Computed values

Calculations on the lithium plutonium fluoride LiPuF₄ (space group I4₁/a, No. 88) with r2SCAN+U yield a nearest-neighbour Li–F distance of 1.90 angstrom and a nearest-neighbour Pu–F distance of 2.37 angstrom. With r²SCAN, we obtain for Am6ZrO12 (space group R-3) a nearest-neighbour Zr–O distance of 2.12 angstrom and a nearest-neighbour Am–O distance of 2.24 angstrom. With r2SCAN+U, we obtain for the lithium thallium manganese chloride LiTl₃Mn₂Cl₉ (space group P3̄m1, No. 164) a nearest-neighbour Mn–Cl distance of 2.41 angstrom, a nearest-neighbour Li–Cl distance of 2.53 angstrom and a nearest-neighbour Tl–Cl distance of 3.40 angstrom. With r2SCAN+U, we obtain for the calcium titanium oxide Ca₃Ti₅O₁₂ (space group C2/c, No. 15) a nearest-neighbour Ti–O distance of 1.81 angstrom and a nearest-neighbour Ca–O distance of 2.41 angstrom. Calculations on K₅O₂I (space group Cmcm, No. 63) with r2SCAN+rVV10 yield a nearest-neighbour K–O distance of 2.53 angstrom and a nearest-neighbour K–I distance of 3.39 angstrom. With r2SCAN+rVV10, we obtain for the potassium lithium scandium bromide K₂LiScBr₆ (space group Fm3̄m, No. 225) a nearest-neighbour Sc–Br distance of 2.62 angstrom, a nearest-neighbour Li–Br distance of 2.65 angstrom and a nearest-neighbour K–Br distance of 3.73 angstrom. Calculations on the zirconium manganese iridium silicide Zr₂MnIr₃Si₄ (space group P4̄m2, No. 115) with r²SCAN yield a nearest-neighbour Ir–Si distance of 2.34 angstrom, a nearest-neighbour Mn–Si distance of 2.44 angstrom and a nearest-neighbour Zr–Si distance of 2.89 angstrom. Calculations on C₄H₈AgNO₂S (space group P2₁2₁2₁, No. 19) with r2SCAN+rVV10 yield a nearest-neighbour N–H distance of 1.02 angstrom, a nearest-neighbour C–H distance of 1.09 angstrom, a nearest-neighbour C–O distance of 1.24 angstrom, a nearest-neighbour C–S distance of 1.80 angstrom and a nearest-neighbour Ag–O distance of 2.18 angstrom. Calculations on the lithium neptunium fluoride LiNp₂F₈ (space group C2/m, No. 12) with r²SCAN yield a nearest-neighbour Li–F distance of 1.96 angstrom and a nearest-neighbour Np–F distance of 2.29 angstrom. Calculations on NiCu₅ intermetallic (space group Cmmm, No. 65) with r²SCAN yield a nearest-neighbour Ni–Cu distance of 2.49 angstrom and a closest Cu–Cu contact distance of 2.50 angstrom. With r2SCAN+rVV10, we obtain for AcIBr₂ (space group Cmcm, No. 63) a nearest-neighbour Ac–Br distance of 3.17 angstrom and a nearest-neighbour Ac–I distance of 3.42 angstrom. With r2SCAN+rVV10, we obtain for the sodium lanthanum scandium telluride Na₃LaSc₂Te₆ (space group C2/m, No. 12) a nearest-neighbour Sc–Te distance of 2.96 angstrom, a nearest-neighbour Na–Te distance of 3.09 angstrom and a nearest-neighbour La–Te distance of 3.18 angstrom. With r2SCAN+rVV10, we obtain for C₈H₁₀Cl₂MnN₄O₂ (space group C2/c, No. 15) a nearest-neighbour O–H distance of 0.97 angstrom, a nearest-neighbour C–H distance of 1.08 angstrom, a nearest-neighbour C–N distance of 1.33 angstrom, a nearest-neighbour Mn–N distance of 2.26 angstrom and a nearest-neighbour H–Cl distance of 2.27 angstrom. Calculations on Ti2Pd8Zn (space group C2/m) with r²SCAN yield a nearest-neighbour Ti–Pd distance of 2.60 angstrom and a nearest-neighbour Pd–Zn distance of 2.64 angstrom. With r²SCAN, we obtain for AgGa5Al6 (space group C2/m) a nearest-neighbour Ga–Al distance of 2.81 angstrom and a nearest-neighbour Ag–Al distance of 2.82 angstrom. With r²SCAN, we obtain for Sc2RuGe2 (space group P4/mbm) a closest Ge–Ge contact distance of 2.51 angstrom, a nearest-neighbour Ru–Ge distance of 2.56 angstrom and a nearest-neighbour Sc–Ge distance of 2.68 angstrom.